Calculated properties

Task: estimate the r2SCAN + T-matrix and Boltzmann transport result for a S-on-O substitution (S<sub>O</sub>) in indium gallium zinc oxide (R3m, #160) (ordered configuration, O site (1 Ga, 3 Zn neighbors), charge state q = 0, n<sub>def</sub> = 1 × 10²⁰ cm⁻³) (remark: this method missed its lab check; the real, disordered material conducts heat much less well).
Answer: average phonon-defect relaxation rate 1/τ at 1.5 THz, mass mismatch only 0.029 ns⁻¹